DFT results

An O atom (bonded to 1 Ga and 2 Zn; 3.48 Å from the defect) at an O vacancy (charge 0; the missing O was bonded to 1 Ga and 2 Zn; nearest metals Ga at 1.5 Å, Zn at 1.5 Å, Zn at 1.9 Å, Ga at 3.0 Å and Zn at 3.3 Å) in amorphous Ga-Zn oxide (Ga:Zn = 1:2) was studied in HSE06 on r2SCAN geometries (remark: such values missed their lab check; a learned potential made the glass; the sign means little, as η is near 1), where its quadrupole coupling C_Q of ¹⁷O equals 4.63 MHz.
An O atom (bonded to 2 Ga and 1 Zn; 2.98 Å from the defect) at an O vacancy holding one H (charge +1; as H on metal; the missing O was bonded to 1 Ga and 2 Zn; nearest metals Zn at 1.6 Å, Zn at 1.9 Å, Ga at 2.8 Å, Ga at 3.2 Å and Ga at 3.4 Å) in amorphous ternary oxide containing gallium and zinc in a mole ratio of 1 to 1 was studied in LAK on r2SCAN geometries (remark: such values missed their lab check; a learned potential made the glass; includes a lasting rearrangement of the glass), where its quadrupole coupling C_Q of ¹⁷O equals -3.73 MHz.
Within HSE06 on r2SCAN geometries, an O atom (neighbours Ga at 1.84 Å (which has 4 O), Ga at 1.88 Å (3 O), In at 2.17 Å (6 O); 2.49 Å from the defect) at an O vacancy (charge 0; the missing O was bonded to 1 In and 2 Ga; nearest metals Ga at 1.5 Å, In at 1.6 Å, Ga at 2.6 Å, Ga at 3.3 Å and In at 3.4 Å) in amorphous ternary oxide containing indium and gallium in a mole ratio of 1 to 1 (remark: such values missed their lab check; a learned potential made the glass) is found to have a quadrupole coupling C_Q of ¹⁷O of 6.27 MHz and a field-gradient asymmetry η of 0.14.
Within HSE06 on r2SCAN geometries, an O atom (neighbours Ga at 1.92 Å (which has 4 O), Ga at 1.96 Å (4 O), Ga at 1.97 Å (4 O), In at 2.45 Å (6 O); 2.22 Å from the defect) at an O vacancy (charge +2; the missing O was bonded to 1 In and 2 Ga; nearest metals Ga at 1.9 Å, Ga at 2.1 Å, In at 2.1 Å, In at 3.3 Å and Ga at 3.5 Å) in non-crystalline In–Ga–Zn oxide with [In]:[Ga]:[Zn] = 3:2:1 (remark: such values missed their lab check; a learned potential made the glass; includes a lasting rearrangement of the glass) is found to have a quadrupole coupling C_Q of ¹⁷O of 3.03 MHz and a field-gradient asymmetry η of 0.15.
An O atom (bonded to 1 In and 2 Ga; 3.39 Å from the defect) at interstitial H (charge -1; as a hydroxyl; nearest metals Ga at 2.4 Å, Ga at 2.6 Å, Zn at 2.7 Å, Ga at 2.8 Å and In at 3.0 Å) in non-crystalline In–Ga–Zn oxide with [In]:[Ga]:[Zn] = 1:4:1 was studied in HSE06 on r2SCAN geometries (remark: such values missed their lab check; a learned potential made the glass; it may ionize in a larger cell; metals trap two of the electrons, and in HSE06 such forms are almost never as stable as charge +1), where its quadrupole coupling C_Q of ¹⁷O equals 5.84 MHz.
An O atom (bonded to 2 Ga and 2 Zn at 1.91 to 2.16 Å) in non-crystalline In–Ga–Zn oxide with [In]:[Ga]:[Zn] = 2:1:2 (quenched, defect-free, sample ID 7) was studied in r2SCAN (remark: such values missed their lab check; a learned potential made the glass), where its quadrupole coupling C_Q of ¹⁷O equals 1.66 MHz and its field-gradient asymmetry η equals 0.42.
Within r2SCAN, an O atom (bonded to 1 In and 2 Ga; 2.32 Å from the defect) at an O vacancy holding one H (charge -1; as H on metal; the missing O was bonded to 1 In, 2 Ga and 1 Zn; nearest metals Zn at 1.6 Å, Ga at 2.0 Å, Ga at 2.1 Å, In at 2.5 Å and Ga at 2.9 Å) in non-crystalline In–Ga–Zn oxide with [In]:[Ga]:[Zn] = 2:3:1 (remark: such values missed their lab check; a learned potential made the glass; it may ionize in a larger cell; metals trap two of the electrons, and in HSE06 such forms are almost never as stable as charge +1) is found to have a quadrupole coupling C_Q of ¹⁷O of 6.31 MHz and a field-gradient asymmetry η of 0.26.
An O atom (bonded to 4 Zn; 4.00 Å from the defect) at two interstitial H from a split H2 (charge 0; as one H on metal and a hydroxyl; the metals nearest to either H are Zn at 1.6 Å, Zn at 2.3 Å, Zn at 2.4 Å, Zn at 2.4 Å and Zn at 2.6 Å) in amorphous ternary oxide containing indium and zinc in a mole ratio of 1 to 3 was studied in LAK on r2SCAN geometries (remark: such values missed their lab check; a learned potential made the glass), where its quadrupole coupling C_Q of ¹⁷O equals -1.68 MHz.
An O atom (bonded to 2 In and 1 Ga; 3.42 Å from the defect) at interstitial H (charge +1; as a hydroxyl; nearest metals Zn at 2.6 Å, In at 2.6 Å, In at 2.7 Å, Zn at 2.9 Å and Ga at 3.2 Å) in a-InGaZnO₄ model prepared by cooling at 270 K/ps was studied in LAK on r2SCAN geometries (remark: such values missed their lab check; a learned potential made the glass; includes a lasting rearrangement of the glass), where its quadrupole coupling C_Q of ¹⁷O equals 5.11 MHz.
Within r2SCAN, an O atom (bonded to 1 In and 2 Ga at 1.81 to 2.35 Å) in non-crystalline In–Ga–Zn oxide with [In]:[Ga]:[Zn] = 1:2:1 (quenched, defect-free, sample ID 5) (remark: such values missed their lab check; a learned potential made the glass; the sign means little, as η is near 1) is found to have a quadrupole coupling C_Q of ¹⁷O of -4.99 MHz and a field-gradient asymmetry η of 0.90.
Within HSE06 on r2SCAN geometries, an O atom (bonded to 3 Ga at 1.84 to 1.89 Å) in amorphous ternary oxide containing indium and gallium in a mole ratio of 1 to 2 (quenched, defect-free, sample ID 6) (remark: such values missed their lab check; a learned potential made the glass) is found to have a quadrupole coupling C_Q of ¹⁷O of 5.12 MHz.
An O atom (bonded to 3 In and 1 Zn at 2.10 to 2.20 Å) in amorphous In-Zn oxide (In:Zn = 2:1) (defect-free, quenched sample 4) was studied in HSE06 on r2SCAN geometries (remark: such values missed their lab check; a learned potential made the glass), where its quadrupole coupling C_Q of ¹⁷O equals 1.85 MHz.
Within LAK on r2SCAN geometries, an O atom (bonded to 4 Zn; 2.92 Å from the defect) at interstitial H (charge -1; as H on metal; nearest metals Zn at 1.7 Å, Zn at 2.0 Å, Zn at 2.4 Å, Zn at 2.5 Å and Zn at 2.9 Å) in amorphous ternary oxide containing gallium and zinc in a mole ratio of 1 to 5 (remark: such values missed their lab check; a learned potential made the glass; usually not the lowest form at this charge; the sign means little, as η is near 1) is found to have a quadrupole coupling C_Q of ¹⁷O of 2.18 MHz.
Within HSE06 on r2SCAN geometries, an O atom (bonded to 2 Ga and 1 Zn at 1.86 to 1.93 Å) in non-crystalline In–Ga–Zn oxide with [In]:[Ga]:[Zn] = 1:1:2 (quenched, defect-free, sample ID 8) (remark: such values missed their lab check; a learned potential made the glass) is found to have a quadrupole coupling C_Q of ¹⁷O of 5.48 MHz.
Within HSE06 on r2SCAN geometries, an O atom (bonded to 3 In and 1 Ga; 3.99 Å from the defect) at an O vacancy (charge 0; the missing O was bonded to 2 In and 1 Ga; nearest metals In at 1.4 Å, Ga at 1.8 Å, In at 2.9 Å, In at 3.3 Å and Zn at 3.5 Å) in amorphous In-Ga-Zn oxide (In:Ga:Zn = 3:1:1) (remark: such values missed their lab check; a learned potential made the glass; includes a lasting rearrangement of the glass) is found to have a quadrupole coupling C_Q of ¹⁷O of -2.51 MHz.
An O atom (bonded to 3 In and 1 Zn at 2.13 to 2.23 Å) in non-crystalline In–Ga–Zn oxide with [In]:[Ga]:[Zn] = 4:1:1 (quenched, defect-free, sample ID 5) was studied in HSE06 on r2SCAN geometries (remark: such values missed their lab check; a learned potential made the glass), where its quadrupole coupling C_Q of ¹⁷O equals -2.47 MHz.
Within LAK on r2SCAN geometries, an O atom (bonded to 2 Ga; to 3 Ga without the defect; 2.84 Å from the defect) at an O vacancy (charge 0; the missing O was bonded to 3 Ga; nearest metals Ga at 1.4 Å, Ga at 1.7 Å, Ga at 2.3 Å, Ga at 3.3 Å and Ga at 3.4 Å) in Ga₂O₃ in the amorphous state (remark: such values missed their lab check; a learned potential made the glass; includes a lasting rearrangement of the glass) is found to have a quadrupole coupling C_Q of ¹⁷O of 5.46 MHz.
An O atom (bonded to 1 Ga and 3 Zn; 2.98 Å from the defect) at an O vacancy (charge +2; the missing O was bonded to 1 In and 3 Zn; nearest metals Zn at 1.8 Å, Zn at 2.0 Å, Zn at 2.2 Å, In at 2.4 Å and Ga at 3.5 Å) in amorphous In-Ga-Zn oxide (In:Ga:Zn = 1:1:4) was studied in r2SCAN (remark: such values missed their lab check; a learned potential made the glass), where its quadrupole coupling C_Q of ¹⁷O equals -2.27 MHz and its field-gradient asymmetry η equals 0.69.
Within r2SCAN, an O atom (bonded to 2 In and 2 Ga at 1.94 to 2.37 Å) in amorphous In-Ga oxide (In:Ga = 3:1) (defect-free, quenched sample 8) (remark: such values missed their lab check; a learned potential made the glass) is found to have a quadrupole coupling C_Q of ¹⁷O of -3.34 MHz and a field-gradient asymmetry η of 0.52.
Within LAK on r2SCAN geometries, an O atom (bonded to 3 In and 1 Zn; 3.06 Å from the defect) at an O vacancy (charge +2; the missing O was bonded to 1 In and 3 Zn; nearest metals Zn at 1.8 Å, In at 2.5 Å, Zn at 2.5 Å, Zn at 2.6 Å and In at 3.3 Å) in amorphous ternary oxide containing indium and zinc in a mole ratio of 1 to 2 (remark: such values missed their lab check; a learned potential made the glass; includes a lasting rearrangement of the glass) is found to have a quadrupole coupling C_Q of ¹⁷O of -2.30 MHz.
Within r2SCAN, an O atom (bonded to 2 In, 1 Ga and 1 Zn; 2.89 Å from the defect) at an O vacancy holding one H (charge +1; as H on metal; the missing O was bonded to 2 In and 2 Zn; nearest metals Zn at 2.0 Å, In at 2.1 Å, In at 2.4 Å, Zn at 2.5 Å and Zn at 3.5 Å) in non-crystalline In–Ga–Zn oxide with [In]:[Ga]:[Zn] = 2:1:3 (remark: such values missed their lab check; a learned potential made the glass) is found to have a quadrupole coupling C_Q of ¹⁷O of 1.80 MHz and a field-gradient asymmetry η of 0.37.
Within HSE06 on r2SCAN geometries, an O atom (bonded to 3 In at 2.12 to 2.16 Å) in amorphous In2O3 (defect-free, quenched sample 6) (remark: such values missed their lab check; a learned potential made the glass) is found to have a quadrupole coupling C_Q of ¹⁷O of 4.33 MHz.
An O atom (bonded to 2 In and 1 Ga at 1.86 to 2.06 Å) in amorphous ternary oxide containing indium and gallium in a mole ratio of 2 to 1 (quenched, defect-free, sample ID 3) was studied in HSE06 on r2SCAN geometries (remark: such values missed their lab check; a learned potential made the glass), where its quadrupole coupling C_Q of ¹⁷O equals 5.13 MHz.
Within r2SCAN, an O atom (bonded to 2 In and 2 Ga at 1.93 to 2.24 Å) in amorphous ternary oxide containing indium and gallium in a mole ratio of 1 to 5 (quenched, defect-free, sample ID 8) (remark: such values missed their lab check; a learned potential made the glass) is found to have a quadrupole coupling C_Q of ¹⁷O of -1.94 MHz and a field-gradient asymmetry η of 0.51.